Simulation summary

ScMg2Ni (space group Cmcm); r²SCAN; total magnetic moment per atom: 0.0 μ_B/atom
CuHg2AlSe4 (space group I-4); r2SCANh; calculated smallest direct gap: 0.75 eV; density: 6.68 g cm⁻³; ΔE vs. competing phases: 1 meV/atom
Ag2Ta4O11 (space group R-3c); r2SCANh, of the electrons alone, at long wavelengths; birefringence magnitude: 0.079; refraction index: 2.269
Na2HgPb (space group Cmcm), (100) face; r2SCAN+rVV10; surface energy γ: 0.4 J/m²
Sr2Ag5Cd5 (space group Pmmm), (001) surface; r²SCAN; surface energy γ: 0.7 J/m²
ZnBeTe2 (space group P-4m2); DD-r2SCANH with spin-orbit coupling; calculated bandgap energy: 2.5 eV
Sr2BiO4 (space group Pbam); r2SCAN, from the optical spectrum; plasma frequency of the conduction electrons: 1.74 eV
NaNdBr4 (space group P2/c), (010) surface; r2SCAN+rVV10; surface energy γ: 0.2 J/m²
ScTc (space group Pmma), (111) surface; r²SCAN; work function: 3.4 eV
Bi2ScS4Cl (space group C2/m); r2SCAN's bands fitted to HSE06's (with spin-orbit coupling); HSE06+SOC band gap of the bands used: 1.97 eV
Cd4SiSe6 (space group Cc); r2SCAN+rVV10; bulk elastic modulus: 39 GPa
CuMnVO4 (space group Cmcm), gap: HSE06, wavelength: 589, thickness: 500; an independent-particle absorption spectrum (r2SCAN+U, shifted to HSE06's gap); calculated energy of the absorption threshold above the fundamental gap: 0.10 eV; n(589 nm): 2.67; birefringence value (Δn) at λ = 589 nm: 0.684
Sc6SbSe4 (space group Cmcm); r2SCAN+rVV10; total magnetic moment per atom: 0.0 μ_B/atom
rhombohedral GeSe (space group R3m); r2SCAN+D4; density: 5.42 g cm⁻³; ΔE vs. competing phases: 46 meV/atom [measured: GeSe (Pnma): density 5.6 g/cm³]
V3Co20B6 (space group Fm-3m); r²SCAN; volume: 10 A^3/atom
Cu2BeSnTe4 (space group I-4); r2SCAN's bands fitted to HSE06's (with spin-orbit coupling); HSE06+SOC band gap of the bands used: 0.57 eV
Zr3Fe2Si3 (space group Cmcm); r²SCAN; modulus of elasticity in shear: 95 GPa; elastic modulus (E): 234 GPa
BaBi2Nb2O9 (space group I4/mmm), (103) surface; r²SCAN (remark: perhaps lowered by a distortion); surface energy γ: 0.8 J/m²
LaSc2O4 (space group Cmcm); r2SCAN, from the optical spectrum; plasma frequency of the conduction electrons: 2.86 eV
Tb6Ni2Hg (space group Immm); r²SCAN; volume: 25 A^3/atom
Ti3MoB4 (space group Pm), (012) face; r²SCAN; surface energy γ: 3.1 J/m²
HoNi2B (space group P6422); r²SCAN; room-temperature resistivity: 58 μΩ·cm
CdZnSn2As4 (space group I-4), temperature: 300, mass of: Sn, mass: 207.2; Boltzmann equation in r2SCAN+rVV10, with Sn's mass set to 207.2; off-diagonal share of the phonon thermal conductivity at 300 K from r2SCAN Boltzmann transport with one atomic species assigned a different mass: 0.55 %; r2SCAN BTE 4ph share of heat-carrying phonon scattering at T = 300 K with mass substitution on one element: 22.6 %; mean free path Λ_50 at which the normalized cumulative κ_lat reaches 0.5 (r²SCAN BTE, one element's mass modified, T = 300 K): 342.6 nm; κ_L along a at 300 K (BTE, r2SCAN, one element's mass modified): 12.39 W/(m K); r2SCAN lattice thermal conductivity κ_lat in the b direction at 300 K from the Boltzmann transport equation with one element's mass altered: 12.39 W/(m K); κ_L along c at 300 K (r2SCAN BTE, mass of one atomic species changed): 12.23 W/(m K)
LiLaSe2 (space group R-3m), (10-14) face; r²SCAN; surface energy γ: 0.4 J/m²
Nd3Ga3Al2SnO14 (space group P321); r²SCAN; E_f: -2.9 eV/atom
Al5Se8 (space group F-43m); r²SCAN; modulus of elasticity in shear: 14 GPa; elastic modulus (E): 38 GPa
rock-salt ScSe; phonons alone in PBEsol, at 300 K; electron MFP at 300 K: 2.4 nm
SiSeS (space group P21/c); r2SCAN+D4; density: 3.09 g cm⁻³; ΔE vs. competing phases: 2 meV/atom [measured: SiSeS (phase not stated): density 2.63 g/cm³ (orthorhombic, shock-synthesised)]
AcSb (space group Fm-3m); r²SCAN; density: 7.35 g cm⁻³; ΔE vs. competing phases: -356 meV/atom; cohesive energy (E_coh): 4.55 eV/atom
Ba2CaBi2 (space group Cmc21); r²SCAN; total magnetic moment per atom: 0.0 μ_B/atom
Ga3AlSb4 (space group P-43m), (310) surface; r2SCAN+rVV10; surface energy γ: 0.8 J/m²
Hf3ZrN4 (space group P63/mmc); r²SCAN; modulus of elasticity in shear: 174 GPa; elastic modulus (E): 430 GPa